Calculated properties

rigid-ion Morse (force field) run on tetragonal LiZn2ScO4 [I-42m, No. 121] finished: minimum optical phonon frequency ω_min at the Γ point (imaginary modes negative) = 175.6 cm-1
SG4 run on trigonal Pd2Mg3 [P-3m1, No. 164] finished: minimum optical phonon frequency ω_min at the Γ point (imaginary modes negative) = 116.4 cm-1
r²SCAN run on K2H6GeO6 [R-3] finished: minimum optical phonon frequency ω_min at the Γ point (imaginary modes negative) = 111.2 cm-1, one-third of the trace of the high-frequency dielectric tensor = 2.569, isotropically averaged refractive index n(λ → ∞) = 1.603, birefringence (n_e − n_o) = 0.027
N12 run on tetragonal La3FeSn [P4mm, No. 99] finished: minimum optical phonon frequency ω_min at the Γ point (imaginary modes negative) = 22.89 cm-1